First-principles data

formula; space group; case; theory; remark; highest zone-center phonon frequency [cm-1]
SrMg2P2O8; R-3, No. 148; -; r²SCAN; without LO-TO splitting; 1189
GaAlP2; R-3m, No. 166; +2% (0001) biaxial strain; r²SCAN; without LO-TO splitting; 460